Calculated properties

Q: What does HSE give for lithium metagallate (space group No. 122)?
A: The calculated least direct gap is 5.08 eV, the density is 4.19 g/cm³ and the energy above competing phases is 18 meV/atom.
Experiment gives LiGaO2 (orthorhombic, Pna21) a band gap of 5.6 eV. Experiment gives LiGaO2 (phase not stated) a density of 4187 kg/m³ (single crystal, orthorhombic 2mm).